Computed values

When ScRuIn5 (P4/mmm, No. 123) is calculated with r2SCAN, the formation enthalpy is -0.32 eV per atom.
We ran MS-PBEl on LaNiNb2O7I (P4/mmm, No. 123) (remark: doubtful: it includes the strain energy of another functional's geometry) and found that its formation enthalpy is -2.38 eV per atom.
When In5GaP4Sb2 (Pm, No. 6) is calculated with HSE06 (remark: doubtful: it includes the strain energy of another functional's geometry), the formation enthalpy is -0.27 eV per atom.
We ran PBEsol on AgAu3In (P-1, No. 2) and found that its formation enthalpy is -0.06 eV per atom.
When ScBr2I (P63/mmc) is calculated with HSE06 (remark: doubtful: it includes the strain energy of another functional's geometry), the formation enthalpy is -1.24 eV per atom.
We ran HSE06 on Al7PSb6 (I-4m2, No. 119) and found that its formation enthalpy is -0.32 eV per atom.
When Zn3Si2GeP6 (C2, No. 5) is calculated with SevenNet-l3i5 (machine-learned potential), the formation enthalpy is -0.28 eV per atom.
We ran vdW-DF3-opt2 on PdTaF6 (C2/m, No. 12) (remark: doubtful: it includes the strain energy of another functional's geometry) and found that its formation enthalpy is -2.53 eV per atom.
We ran r2SCAN on ordered PbSn0.5Si0.5As2 (I-42m, No. 121) and found that its formation enthalpy is 0.11 eV per atom.
When EuPd2Si2 (P4/nmm, No. 129) is calculated with PBEsol, the formation enthalpy is -0.89 eV per atom.
We ran PBEsol on ordered PbHgS0.5Se1.5 (P3m1, No. 156) and found that its formation enthalpy is -0.21 eV per atom.
We ran r2SCAN on NbW3Se6Te2 (P-6m2) (remark: doubtful: it includes the strain energy of another functional's geometry) and found that its formation enthalpy is -0.54 eV per atom.
We ran r2SCAN+SOC on Ag5Cu2 (I4/mmm) and found that its formation enthalpy is 0.05 eV per atom.
When In4BAs3Sb2 (Cm, No. 8) is calculated with r2SCAN, the formation enthalpy is -0.14 eV per atom.
We ran HSE06 on Y3ScIn4O12 (Pm, No. 6) and found that its formation enthalpy is -2.60 eV per atom.
When Li3PO4 (phase not stated) is measured, the formation enthalpy is -2095.8 kJ/mol (298.15 K). When trilithium phosphate (Li3PO4) (Pnma, No. 62) is calculated with MACE-MPA-0 (machine-learned potential), the formation enthalpy is -2.54 eV per atom.